1. MgZn3S4 [I-42m], Au at the Mg position, 1/4 substitution: r²SCAN0 (remark: doubtful) net spin magnetic moment per cell 1 μB
2. Al5P4As [Cm], neutral missing P atom (site 3 of 4), supercell of 50 atoms: r2SCAN net spin magnetic moment per cell 1 μB, maximum spin magnetic moment on a single atom 0.127 μB
3. clinohedrite (CaH2ZnSiO5), neutral missing H atom (site 2 of 2), supercell of 40 atoms: r²SCAN+D3(BJ) net spin magnetic moment per cell 1 μB, maximum spin magnetic moment on a single atom 0.332 μB
4. LiLa2FeO6 [R-3], P at the Li position, 1/4 substitution: r2SCAN (remark: not the ground state) net spin magnetic moment per cell 14 μB, maximum spin magnetic moment on a single atom 3.120 μB
5. SrZrO3 [Pnma], Ag substituting for Zr, 1 in 8: r2SCAN (remark: doubtful) net spin magnetic moment per cell 0.111 μB, maximum spin magnetic moment on a single atom 0.043 μB
6. Na4UO5 [I4/m], neutral Na self-interstitial, supercell of 40 atoms: PBEsol+U net spin magnetic moment per cell 1 μB, maximum spin magnetic moment on a single atom 0.227 μB
7. La2NiPtO6 [C2/m], Fe substituting for Ni, 1 in 4: SOGGA (remark: not the ground state) net spin magnetic moment per cell 10 μB, maximum spin magnetic moment on a single atom 3.589 μB
8. Cu2CrGaO4 [C2/m], Pb at the Cu position, 1/8 substitution: r2SCAN (remark: doubtful) net spin magnetic moment per cell 0.000 μB, maximum spin magnetic moment on a single atom 2.545 μB
9. beta-BiNbO4, Ir at the Nb position (site 1 of 2), 1/4 substitution: r2SCAN net spin magnetic moment per cell 2 μB, maximum spin magnetic moment on a single atom 0.800 μB
10. Cs2ThBr5I [I4mm], Sr at the Cs position, 1/8 substitution: r2SCAN net spin magnetic moment per cell 1 μB, maximum spin magnetic moment on a single atom 0.255 μB
11. chalcopyrite CuBSe2, Fe at the B position, 1/10 substitution: TASK net spin magnetic moment per cell 4.975 μB, maximum spin magnetic moment on a single atom 3.672 μB
12. H4CuBO4Cl [P4/n], neutral missing B atom, supercell of 44 atoms: PBEsol net spin magnetic moment per cell 2.997 μB, maximum spin magnetic moment on a single atom 0.577 μB
13. MnB2GeO6 [R-3], Sn substituting for B, 1 in 8: PBEsol (remark: doubtful: the moment doesn't fit the electron count, so bands are partly filled on this k-mesh) net spin magnetic moment per cell 19.67 μB, maximum spin magnetic moment on a single atom 4.248 μB
14. Na2SrPbCl6 [R3], neutral missing Na atom (site 1 of 2), supercell of 40 atoms: WC (remark: doubtful: the moment doesn't fit the electron count, so bands are partly filled on this k-mesh) net spin magnetic moment per cell 0.897 μB, maximum spin magnetic moment on a single atom 0.040 μB
15. TaVO5 [Pnma], Mo at the vanadium position, 1/4 substitution: r2SCAN (remark: doubtful: the moment doesn't fit the electron count, so bands are partly filled on this k-mesh) net spin magnetic moment per cell 0.834 μB, maximum spin magnetic moment on a single atom 0.358 μB
16. pyrite-type MgO2, Re at the Mg position, 1/8 substitution: EV93 (remark: doubtful: the moment doesn't fit the electron count, so bands are partly filled on this k-mesh) net spin magnetic moment per cell 0.739 μB, maximum spin magnetic moment on a single atom 0.580 μB